{"compound": "rock-salt YS", "space_group": "Fm-3m", "method": "r2SCAN", "density of states within about 0.2 eV of the Fermi level [states/eV per atom]": 0.440, "mean Fermi velocity [10⁵ m/s]": 9.025, "Drude plasma energy (mean over directions) [eV]": 6.880, "resistivity times mean free path, ρλ (mean over directions) [10⁻¹⁶ Ω m²]": 10.04}